Formula  Symmetry  System  Functional  Remark  Result  experiment
anti-Ruddlesden-Popper Sr4P2O  I4/mmm  +4.5% biaxial strain in the (001) plane, other dimensions held  PBE+D3  -  direction-averaged hole mass mh (harmonic mean) 0.450 mₑ; strain energy 37.54 meV per atom; mean in-plane stress (negative in compression) 4.500 GPa  -
InGaO3  #155  -  DFT-PBEsol  doubtful  direction-averaged hole mass mh (harmonic mean) 2.018 mₑ  -
ordered Na0.5Li0.5H  #123  -1% biaxial strain in the (001) plane  DFT-PBEsol  -  direction-averaged hole mass mh (harmonic mean) 0.634 mₑ; strain energy 0.802 meV per atom; mean in-plane stress (negative in compression) -0.712 GPa  -
GeBi3SbTe7  #156  +2.4% uniaxial strain along [11-20], other dimensions held  DFT (LDA)  doubtful: the gap is so narrow that the bands may be inverted  direction-averaged hole mass mh (harmonic mean) 0.071 mₑ  -
Y2Sc2InGa2N7  Imm2  -  DFT-PBEsol  -  direction-averaged hole mass mh (harmonic mean) 0.450 mₑ  -
ordered Ge0.5Si0.5O2  #216  -  DFT (LDA)  doubtful  direction-averaged hole mass mh (harmonic mean) 1.538 mₑ  -
ScInN2  P4/mmm  -  DFT-PBEsol  -  direction-averaged hole mass mh (harmonic mean) 0.506 mₑ; G_VRH 121.1 GPa; Hill-averaged Young's modulus 300.9 GPa; second-order elastic constant C11 383.5 GPa; second-order elastic constant C12 82.29 GPa  -
CaPbSn2O6  #25  -  WC  doubtful  direction-averaged hole mass mh (harmonic mean) 1.957 mₑ  -
ScPb2SbO6  #123  -  DFT-PBE  -  direction-averaged hole mass mh (harmonic mean) 0.651 mₑ; G_VRH 77.68 GPa; Hill-averaged Young's modulus 196.8 GPa; second-order elastic constant C11 239.5 GPa; second-order elastic constant C12 93.38 GPa  -
Ti2N2O  Cmc21  -  RPBE  doubtful  direction-averaged hole mass mh (harmonic mean) 1.859 mₑ  -
rocksalt PbTe  -  -  DFT-PBEsol  -  direction-averaged hole mass mh (harmonic mean) 0.123 mₑ  hole mass = 0.2 m_e (halite, 300 K)
Rb2Se3  #36  -1.5% uniaxial strain along [010]  DFT-PBEsol  -  direction-averaged hole mass mh (harmonic mean) 1.321 mₑ; strain energy 0.523 meV per atom; axial stress under uniaxial loading (tensile positive) -0.330 GPa  -
beta-Cu2HgI4  I-42m  +2.4% uniaxial strain along [110], other dimensions held  GFN1-xTB (tight binding)  -  direction-averaged hole mass mh (harmonic mean) 1.584 mₑ; strain energy 2.116 meV per atom; axial stress under uniaxial loading (tensile positive) 0.822 GPa  -
NaTlZn2F6  #25  at 2.5 GPa  DFT-PBEsol  doubtful  direction-averaged hole mass mh (harmonic mean) 1.458 mₑ  -
Ag3Cu2Cl5  #12  -  PBE+U  doubtful  direction-averaged hole mass mh (harmonic mean) 1.268 mₑ  -
ordered Ba0.5Sr0.5ZrO3  #44  -3% biaxial strain in the (010) plane  revPBE  doubtful  direction-averaged hole mass mh (harmonic mean) 2.304 mₑ  -
ordered BaZr0.5Ti0.5O3  #38  -  PBE+U  doubtful  direction-averaged hole mass mh (harmonic mean) 1.198 mₑ  -
Al2Ga3P5  R3m  -  DFT-PBE  -  direction-averaged hole mass mh (harmonic mean) 0.264 mₑ  -
monoclinic GaAlO3  -  -3% biaxial strain in the (001) plane, other dimensions held  AM05  -  direction-averaged hole mass mh (harmonic mean) 2.442 mₑ  -
SrMgTi2O6  #107  -  PBEsol+U  doubtful  direction-averaged hole mass mh (harmonic mean) 1.422 mₑ  -
SrAl2HfO6  #164  -  DFT-PBE  doubtful  direction-averaged hole mass mh (harmonic mean) 1.481 mₑ  -
ordered Mg0.5Zn0.5HfO3  #146  -0.8% biaxial strain in the (0001) plane  DFT-r2SCAN  doubtful  direction-averaged hole mass mh (harmonic mean) 2.279 mₑ  -
Sc5AlN6  #157  -  vdW-DF-cx  -  direction-averaged hole mass mh (harmonic mean) 0.376 mₑ  -
W4SSe7  P3m1  -1% uniaxial strain along [11-20]  GFN1-xTB (tight binding)  -  direction-averaged hole mass mh (harmonic mean) 0.929 mₑ; strain energy 1.073 meV per atom; axial stress under uniaxial loading (tensile positive) -1.885 GPa  -
La2MnTi3O10  #119  -  DFT-PBEsol  doubtful  direction-averaged hole mass mh (harmonic mean) 5.715 mₑ  -
ordered Ta1.5Nb0.5O5  #8  -  RPBE  doubtful  direction-averaged hole mass mh (harmonic mean) 2.117 mₑ  -
wurtzite AlSb  -  -4.5% biaxial strain in the (0001) plane, other dimensions held  GLLB-SC  -  direction-averaged hole mass mh (harmonic mean) 0.283 mₑ  unstrained AlSb (F-43m): hole mass = 0.4 m_e
ilmenite MgSnO3  -  at 2.5 GPa  DFT-r2SCAN  -  direction-averaged hole mass mh (harmonic mean) 1.847 mₑ  -
Ba2AlTaO6  P4/mmm  on the lattice of Sr2AlTaO6  DFT-r2SCAN  doubtful  direction-averaged hole mass mh (harmonic mean) 1.428 mₑ  -
cubic perovskite KCdF3  -  -  GLLB-SC  doubtful  direction-averaged hole mass mh (harmonic mean) 0.961 mₑ  -
ScSi2NbO8  I-4m2  -  DFT-PBEsol  -  direction-averaged hole mass mh (harmonic mean) 2.450 mₑ  -
HfGe4SiN8  #12  -2.25% uniaxial strain along [001]  DFT-PBEsol  -  direction-averaged hole mass mh (harmonic mean) 0.479 mₑ; strain energy 7.014 meV per atom; axial stress under uniaxial loading (tensile positive) -9.296 GPa  -